When chromium on a ruthenium site at an antiphase domain boundary lying on (110) in AlRu in Pm-3m, No. 221 (fault vector 1/2[1-11], slid laterally off the ideal configuration) is calculated with DFT-r2SCAN, the distance from Cr to its nearest atom (on the site nearest the fault plane) is 2.587 Å, the distance from Cr to its nearest atom (far from the fault) is 2.659 Å and the relaxation volume (far from the fault) is 2.1 Å³. When Cr on Ga's site at the threading screw (c-type) dislocation in GaN in P63mc (Burgers vector [0001], line along [0001], lowest core structure found, one defect per 10.4 Å of line) is calculated with DFT-r2SCAN (remark: an electronic state is unsure), the distance from Cr to its nearest atom (in the bulk, charge +1) is 1.88 Å, the Löwdin charge of Cr (in the bulk, charge +1) is 1.35 e and the Hirshfeld moment of Cr (in the bulk, charge +1) is 1.85 μB.